First-principles data

nitrogen vacancy near the Si$_4$O$_5$N$_2$/Si(001) interface, site in the amorphous Si$_4$O$_5$N$_2$ film, 1.0 Å off interface 2, CN = 3 (Si) / HSE (remark: one site in one model; the defect moves or rebonds away from this site) / net spin polarization N↑ − N↓ in charge state -1 0.00 μ_B / nearest Si–Si spacing across the vacancy for q = -1 2.90 Å
gas-phase reaction GaMe2(NEtMe) → GaMe2(NHMe) + C2H4 / ωB97M-V//PBE0-D3(BJ) (remark: not checked against measurements) / ΔH‡ (298 K), one step 283.2 kJ/mol / ΔG‡ (298 K, 1 bar), one step 283 kJ/mol / ΔG‡ (500 K, 1 bar), one step 282 kJ/mol / ΔG‡ (700 K, 1 bar), one step 282 kJ/mol